Computed values

compound & symmetry & theory & bulk elastic modulus [GPa] \\
\hline
RbErTe4 & P4/nbm & r²SCAN & 29 \\
spinel MnCr2S4 & Fd-3m & r²SCAN & 88 \\
PtAu & R3̄m & r²SCAN & 210 \\
Ba₃MgSi₂O₈ & P3̄ & r²SCAN & 101 \\
La2AlGe & Amm2 & r²SCAN & 56 \\
Co₂₅Ru₄ & I4̄3m & r²SCAN & 227 \\
Tl₂BaO₂ & R3̄m & r2SCAN+rVV10 & 38 \\
Ag2CdSiSe2S2 & C2 & r²SCAN & 56 \\
Tl2HgBr8 & C2/m & r2SCAN+rVV10 & 16 \\
EuGe2-type CaSi₂ & P3̄m1 & r²SCAN & 65 \\
HgIn₆Te₄ & P1̄ & r2SCAN+rVV10 & 36 \\
Cu₆ZnGe & P6̄m2 & r2SCAN+rVV10 & 155 \\
InSiSb & P3̄m1 & r2SCAN+rVV10 & 53 \\
Tl₂GeO₃ & Cmc2₁ & r²SCAN & 19 \\
CuV2Te4 & Pm & r²SCAN & 51 \\
NiSn(BO₃)₂ & R3̄ & r²SCAN & 178 \\
CaCd₂Se₂S & Cmc2₁ & r2SCAN+rVV10 & 49 \\
Mn₈CoNi₉Al₁₈ & C2/m & r²SCAN & 115 \\
CaGaP & Pnma & r2SCAN+rVV10 & 60 \\
Mg₇CrO₂(O₂)₇ & P1 & r²SCAN & 146 \\
Na₄Mn₂Si₃O₁₀ & C2/c & r2SCAN+U & 82 \\
FeSc₈V₇O₃₂ & P1 & r²SCAN & 159 \\
Fe₅Ni₆Ga & Immm & r²SCAN & 185 \\
BaEu₇Er₈Te₁₆ & R3̄m & r2SCAN+rVV10 & 54 \\
Sc₆Se₂S₃ & C2/m & r²SCAN & 86 \\
RbLa₂Se₃ & P6₃/mmc & r²SCAN & 43 \\
Sr₂MnAs₂ & Cmc2₁ & r2SCAN+rVV10 & 47 \\
Zn16VW7O32 & C2 & r2SCAN+U & 92 \\
TiCo₇ & Fm3̄m & r²SCAN & 192 \\
Ni₃CoO₆ & R3̄ & r²SCAN & 231 \\
Ba2HfO4 & Pbam & r²SCAN & 107 \\
CaCuVO₄(OH) & P2₁2₁2₁ & r²SCAN & 87 \\